## Si(110) surface with its remaining dangling bonds terminated by H, reaction CH3* + H* → CH4(g) (recombinative desorption) at two top atoms that face each other across a trough (Ge-CH3 and Ge-H), A = 1.25 nm² per surface cell
HSE06-D3(BJ)//r2SCAN+rVV10 results
remark: r2SCAN+rVV10 missed its lab check on barriers; a state with two lone dangling bonds may have a lower, spin-polarized form
activation barrier (from the start of the path): 2.48 eV
reverse barrier (from the adsorbed products): 1.21 eV

## HfO$_4$Zr (space group Pc), magnesium–tungsten defect pair (MgHf–WHf), polar orthorhombic phase, Hf and Zr in alternate (001) planes, charge -2, spin 1, about C1 symmetry, nucleus: W with 7 O at 2.02 to 2.29 Å, part of the defect and with the most spin
PBEsol on HSE06 geometries results
net spin on the atom (in its Voronoi cell): 1.373 electrons

## SiH$_2$(CH$_3$)$_2$* dissociation into SiH$_2$CH$_3$* and CH$_3$* on W(110)
optB88-vdW//rev-vdW-DF2 results
remark: the same calculation in rev-vdW-DF2 missed its lab check; it probably has a faster way to split
activation barrier from the adsorbed reactant: 0.47 eV
energy of the transition state relative to the gas-phase reactant: -1.68 eV

## intergranular silver diffusion along the Σ3(112)[1$\bar{1}$0] symmetrical tilt boundary in fcc rhodium
r2SCAN meta-GGA results
remark: this method missed its lab check
migration barrier of the pair of substitutional Ag and a vacancy on Rh sites (along [1-10]): 1.25 eV
migration barrier of the pair of substitutional Ag and a vacancy on Rh sites (along [11-1]): 1.46 eV
migration barrier of the Ag interstitial or interstitialcy (along [1-10]): 1.06 eV
migration barrier of the Ag interstitial or interstitialcy (along [11-1]): 1.11 eV

## polar orthorhombic (Pca21) Hf0.5Zr0.5O2 with Mg on 6.25% of the cation sites and compensating vacancies on 3.12% of the O sites, (111) film at -2% biaxial strain, one quasi-random Hf15Zr15Mg2O62 cell, lowest unconstrained path found for polarization reversal in 32 formula units
r2SCAN meta-GGA results
remark: not checked against measurements
switching barrier: 17.6 meV per formula unit

## alpha-quartz GeO$_2$ (space group P3$_1$21), fluorine–yttrium defect pair (FO–YGe), charge -1, spin 1/2, about C1 symmetry, nucleus: Ge with 3 O at 1.77 to 1.79 Å, with the most spin
DD-PBE0 on HSE06 geometries results
remark: this charge is never the stable one; the isotropic part lacks core polarization
isotropic ⁷³Ge hyperfine coupling a: -656 MHz
axial ⁷³Ge hyperfine coupling b (A∥ = a + 2b): -18.6 MHz

## SiTi (space group Pnma), aluminum-on-titanium substitution (AlTi)
r2SCAN meta-GGA results
remark: not checked against measurements
solution energy (against bulk Al and bulk Ti): 2.91 eV

## beta-N$_4$Si$_3$, carbon–magnesium defect pair (CSi–MgSi), ground-state configuration in each charge state
HSE06 hybrid DFT results
remark: not checked against measurements
relaxation volume (charge 0): 2.1 Å³
slope of the formation energy with tensile biaxial strain in the (001) plane (charge 0): -232 meV/%
slope of the formation energy with tensile strain under uniaxial stress along [100] (charge 0, minimum over orientations): -194 meV/%
slope of the formation energy with tensile strain under uniaxial stress along [100] (charge 0, maximum over orientations): 73 meV/%

## Ca/Zr co-doped BaTiO$_3$ perovskite (1 Ca replacing Ba and 1 Zr replacing Ti per 8 f.u.), space group R3m, single quasi-random configuration, relaxed stress-free cell
r2SCAN+rVV10 results
remark: not checked against measurements
effective coordination number of Ca: 8.8
largest displacement of Ca from its ideal site: 0.40 Å
mean bond length of Ti: 1.940 Å
shortest bond of Ti: 1.853 Å
effective coordination number of Ti: 5.1
largest displacement of Ti from its ideal site: 0.22 Å

## Mo on Al's site near the interface of amorphous Al2O3 on monolayer MoS2, 2.9 Å into the amorphous Al2O3 from interface 1, at a site bonded to 4 O
TASK results
remark: one site in one model; the glass itself may hold the carrier; the same calculation in HSE06 missed its lab check
transition level above valence band of monolayer MoS2 (+3/+2): 0.10 eV

## bare tetragonal SrTiO3(001), TiO2-ended, ordered monolayer of the sulfonic acid C12H26O3S (R-SO3H → RSO3* + H*, R = dodecyl, H* on a surface anion), 4.95 molecules per nm², 3 per cell
BEEF-vdW on rev-vdW-DF2 geometries results
remark: not checked against measurements
reaction energy per molecule (from the uncoated surface and the gas, negative if favourable): -2.31 eV

## (Mg, Sb) co-doped anatase TiO$_2$ (2 Mg_Ti + 4 Sb_Ti in 12 f.u.), lowest-energy configuration in the search, zero-stress geometry, symmetry P$\bar{1}$, a ≤ b along the parent anatase axes, single-domain crystal at constant strain, 0 K
r2SCAN+rVV10 with PBEsol's Born charges and ε∞ results
remark: this method missed its lab check
permittivity between fields of ±1 MV/cm (along b): 30.8
polarization induced by 1 MV/cm (along b): 2.63 μC/cm²
energy density stored at 1 MV/cm (along b): 1.31 J/cm³

## an O vacancy with added 2 H near the interface of Al2O3 on Ga-terminated GaAs(001), 0.1 Å into the amorphous Al2O3 from interface 1, the upper cation-terminated (001) face of GaAs against Al2O3
HISS results
remark: one site in one model; a metastable level in HSE06; includes a wider rearrangement of the stack; the same calculation in HSE06 missed its lab check
transition level above valence band of GaAs (+1/0): 0.23 eV
transition level above valence band of GaAs (-1/-2): 0.80 eV

## amorphous In2O3, O atom (bonded to 4 In; 3.86 Å from the defect) at an O vacancy (charge +2; the missing O was bonded to 3 In; nearest metals In at 2.3 Å, In at 2.3 Å, In at 2.6 Å, In at 3.0 Å and In at 3.5 Å)
r2SCAN meta-GGA results
remark: not checked against measurements; a learned potential made the glass; includes a lasting rearrangement of the glass; without the cell's charged background, about 0.2 eV higher per unit of positive charge; with the core hole its sign may differ
initial-state O 1s binding-energy shift (relative to its element's mean in the defect-free film): -0.21 eV
initial-state O 1s binding-energy shift (relative to the same atom without the defect): 0.05 eV

## gas-phase protolysis MoO2(acac)2 + HCl → MoO2(acac)Cl + Hacac, Hacac: acetylacetone (enol), acac: acetylacetonate
ωB97X-D3(BJ) results
reaction entropy at 298 K and 1 bar: 54.7 J/(mol K)
zero-point contribution to the reaction enthalpy: 11.2 kJ/mol

## hexagonal CdS, manganese interstitial (Mn$_{\mathrm{i}}$)
r2SCAN+rVV10 with HSE06 band edges results
remark: a lower state may be missing; less sure for a partly filled d or f shell
transition level above valence band (+2/+1): 1.96 eV
transition level below conduction band (+2/+1): 0.26 eV

## amorphous In-Ga-Zn oxide (In:Ga:Zn = 3:1:2), O atom (of those within 4 Å) whose 1s level changes most at an O vacancy (charge +2)
r2SCAN with half a core hole results
remark: such values missed their lab check; a learned potential made the glass; some sites aren't minima in HSE06; some sites include a lasting rearrangement of the glass
shift of the centroid of the O K-edge absorption (relative to the same atom without the defect, mean over 29 sites): -0.10 eV
shift of the centroid of the O K-edge absorption (relative to the same atom without the defect, lowest of 29 sites): -0.85 eV
shift of the centroid of the O K-edge absorption (relative to the same atom without the defect, highest of 29 sites): 0.58 eV
scatter (1σ) of the shift of the centroid of the O K-edge absorption (over 29 sites): 0.28 eV
shift of the centroid of the O K-edge absorption (relative to the same atom without the defect, mean over the 6 sites where it's bonded to 2 In, 1 Ga and 1 Zn): -0.22 eV
shift of the centroid of the O K-edge absorption (relative to the same atom without the defect, mean over the 5 sites where it's bonded to 2 In and 2 Zn): -0.07 eV

## CHCHCCHCCH* dissociation into CHCCHCCH* and CH* on Ir(100)
harmonic transition-state theory on rev-vdW-DF2 results
remark: this method missed its lab check on barriers
log10 of the forward rate constant in s⁻¹ (200 °C): 1.7
log10 of the forward rate constant in s⁻¹ (300 °C): 3.7
log10 of the forward rate constant in s⁻¹ (400 °C): 5.1
log10 of the backward rate constant in s⁻¹ (300 °C, per site at unit coverages): 1.9

## solid Al2(C11H23NO3)2(Me)2 (C11H23NO3 has SMILES COCCN(CC(C)(C)[O-])CC(C)(C)[O-]), molecular solid crystallizing in P$\bar{1}$, primitive cell containing 1 formula unit
r2SCAN+rVV10//rev-vdW-DF2 results
remark: the same calculation in rev-vdW-DF2 missed its lab check on differences between like compounds; melting and decomposition are ignored
log10 of the vapor pressure in Pa (25 °C): -13.9
log10 of the vapor pressure in Pa (200 °C): -1.2
log10 of the vapor pressure in Pa (250 °C): 0.9
log10 of the vapor pressure in Pa (300 °C): 2.6
sublimation temperature at a vapor pressure of 1 Torr: 559 K

## NTa (space group P$\bar{6}$m2), interstitial vanadium diffusion
RPBE on r2SCAN geometries results
remark: not checked against measurements
migration barrier (within the (001) plane): 2.66 eV
migration barrier (in all three dimensions): 3.16 eV
solution energy at the highest saddle (against bulk V): 11.81 eV

## p(2×2)-reconstructed Ge(100) slab (initially adsorbate-free, tilted dimers) with O added at a surface density of 0.8 nm⁻², recoil ejection of GeO from the surface, single trajectory, E$_{recoil}$ = 5.461 eV, whole-group kick of GeO (shared ligands counted) outward along the surface normal, 2 Ge-Ge + 1 O-Ge anchoring bonds, Ge depth 0.07 Å below the highest atom, 1.28 nm² cell at 0 K
r2SCAN molecular dynamics results
force pulling the GeO back (at 201.34 fs): 0.28 eV/Å

## clean InN(0001)-2×2 with In adatoms, reaction Al(CH3)3(g) → Al(CH3)2* + CH3* (dissociative adsorption; Al(CH3)2 goes to the In rest atom and CH3 to the In adatom) at an adatom and the nearest rest atom (bare In and bare In), 1.30 nm² cell
rev-vdW-DF2//r2SCAN+rVV10 results
remark: r2SCAN+rVV10 missed its lab check on barriers; its electronic state is in doubt
transition-state energy (relative to the separated reactants): -0.61 eV

## bilayer of WSiGeN4 (N-Si-N-W-N-Ge-N from the bottom) midway between AbBcBbA BaAcAaB and AbBcBbA CbBaBbC stacking, atomic planes listed from the bottom, A/B/C for anions and a/b/c for cations
rev-vdW-DF2 results
remark: not checked against measurements
energy relative to AbBcBbA BaAcAaB stacking: 33.62 meV per unit cell
interlayer spacing between the facing atomic planes: 3.038 Å
electrostatic potential step (vacuum above minus below): -1012.9 mV

## single Ti adatom on clean NiSi(010) (Pnma setting with b as the shortest axis)
r2SCAN+rVV10 results
remark: this method missed its lab check on barriers; the adatom is metastable, as it's lower once it enters or rearranges the surface; it may sink or react before it hops; probably depends on the cell's size; the thin slab distorts; the surface is metastable, as it has a lower form
hopping diffusion barrier in the second easiest direction: 1.539 eV